Computed values

compound; symmetry; case; functional; remark; result
tantalum niobium vanadium nitride (TaNb3V2N6); P3m1; biaxial ε_∥ = +0.75%, (0001) plane; LDA; -; density of states within about 0.4 eV of the Fermi level 0.193 states/eV per atom
ZrWSn2Se4S4; C2/m; -; r2SCAN; doubtful: the average over energy may be far from the value at the Fermi level itself, and can even change the other way; density of states within about 0.4 eV of the Fermi level 0.393 states/eV per atom
tungsten molybdenum selenide (W2MoSe9); P-3m1; -; PBEsol; -; density of states within about 0.4 eV of the Fermi level 0.749 states/eV per atom
TaSiC2; P3m1; [0001] axis strained uniaxially by +2.25%; PBE; -; "density of states within about 0.4 eV of the Fermi level 0.371 states/eV per atom; energy relative to the unstrained cell 6.084 meV/atom; uniaxial stress, positive in tension 6.977 GPa"